Within RPBE//r2SCAN+rVV10, a neutral As atom on Si's site in clean Si(001)-2×1, with its top layer of As (2.36 nm² cell) (remark: r2SCAN+rVV10 missed its lab check) is found to have an E_seg(9→2), negative = favourable of 0.05 eV, a ΔE(9→3) between dimer rows, negative when favorable of 0.10 eV, a ΔE(9→3) under a dimer row, negative when favorable of 0.04 eV, an E(layer 4, between dimer rows) − E(layer 9) of 0.07 eV, an E_seg(9→4), site below a dimer row, negative = favourable of 0.07 eV and an E(layer 6) − E(layer 9) of 0.01 eV.
Within r2SCAN, the W-F pair (W_In–F_i) in monoclinic GaInO4Zn [P2/m] (ordered Ga/Zn rows, defect charge +2, site: In, nearest neighbors: 6 × O at 2.17–2.23 Å) is found to have a net atomic charge from Bader analysis for one O atom 0.9 Å from the center of the defect of -1.01 e, a net atomic charge from Bader analysis for one O atom 2.2 Å from the center of the defect of -1.21 e, a net atomic charge from Bader analysis for one In atom 2.2 Å from the center of the defect of 1.97 e, a net atomic charge from Bader analysis for one In atom 2.3 Å from the center of the defect of 1.96 e, a net atomic charge from Bader analysis for one O atom 2.4 Å from the center of the defect of -1.22 e and a net atomic charge from Bader analysis for one Zn atom 2.5 Å from the center of the defect of 1.39 e.
An O atom (bonded to 1 In and 2 Ga; 3.63 Å from the defect) at interstitial H (charge -1; as H on metal; nearest metals Ga at 1.8 Å, Zn at 1.9 Å, In at 2.0 Å, Ga at 3.3 Å and Zn at 3.7 Å) in amorphous In-Ga-Zn oxide (In:Ga:Zn = 2:2:1) was studied in r2SCAN (remark: not checked against measurements; a learned potential made the glass; usually not the lowest form at this charge; without the cell's charged background, about 0.2 eV higher per unit of positive charge; with the core hole its sign may differ), where its initial-state O 1s core-level shift (CLS) from the mean O binding energy in the defect-free film equals -0.11 eV and its initial-state chemical shift of the O 1s XPS binding energy from the same atom's defect-free value equals -0.37 eV.
Within HSE06-D3(BJ)//r2SCAN+rVV10, the etch step (*Si)3SiF + MeOH(g) → (*Si)3Si(OCH3) + HF(g) (MeOH replacing F) on Si(111), with one F on each top Si atom (1.15 nm² cell) (remark: not checked against measurements) is found to have an energy change on adsorption of the intact reactant (negative if bound) of -0.27 eV, an energy of the separated products relative to the separated reactants of 0.05 eV, a relative energy of the adsorbed product state (separated reactants = 0) of -0.09 eV and an energy required to desorb the volatile reaction product of 0.14 eV.
A Zn atom (neighbours O at 1.92, 1.96, 1.99 and 2.02 Å; nearest metal Ga at 3.07 Å; 2.33 Å from the defect) at an O vacancy (charge +1; the missing O was bonded to 1 In, 1 Ga and 1 Zn; nearest metals Ga at 1.9 Å, Zn at 2.3 Å, In at 2.6 Å, Zn at 3.0 Å and In at 3.5 Å) in amorphous In-Ga-Zn-O (In:Ga:Zn = 4:2:3) was studied in LAK on r2SCAN geometries (remark: a learned potential made the glass; it may ionize in a larger cell; this form is never the stable one in HSE06), where its local s spin magnetization inside the PAW sphere equals -0.002 electrons, its atomic p spin population (PAW sphere) equals 0.002 electrons and its nd↑ − nd↓ in the atom's PAW sphere equals 0.011 electrons.
The band of the skeletal bend at Zr bonded to three Cl and two O (mixed with the torsion of OH bonded to Si; Hf-O stretch of OH bonded to Hf and Zr; one mode per cell) at the reacting site after the step Hf-O-H* + ZrCl4 → Hf-O-ZrCl3* + HCl (earlier: HfCl4 binds at O-H and loses Cl as HCl, then H2O replaces the grafted group's Cl with OH, releasing HCl (three times)) on hydroxylated α-cristobalite SiO2(101) (single silanols, 4.9 OH/nm²) (1.6 nm² surface cell) was studied in rev-vdW-DF2 (remark: not checked against measurements; the product may have lower forms), where its IR intensity per cell from the dynamic dipole normal to the surface equals 1.6 km/mol.
Within ωB97M-V//ωB97X-D3(BJ), the gas-phase dissociation n-C4H10 → C2H5 + C2H5 (parent molecule: butane) (remark: not checked against measurements) is found to have a ΔE_diss(0 K) of 3.69 eV.
Within RPBE//rev-vdW-DF2, the reaction RuCp2* + H* → Ru(Cp)* + CpH* on Ru/Si-terminated CsCl-type RuSi(110) (remark: the path may rise further; only an estimate, as no saddle converged) is found to have a barrier height from the separately adsorbed reactants of 0.08 eV.